Computed values

With r²SCAN, we obtain for a Zn atom (bonded to 4 O; 3.29 Å from the defect) at interstitial H (charge +1; as a hydroxyl; nearest metals Zn at 2.4 Å, In at 2.6 Å, Zn at 2.6 Å, Zn at 2.8 Å and In at 2.9 Å) in amorphous InGaZnO4 of low density (5.24 g/cm³) (remark: such values missed their lab check; a learned potential made the glass) a zinc-67 quadrupolar coupling C_Q of 20.7 MHz and a quadrupolar asymmetry of 0.22.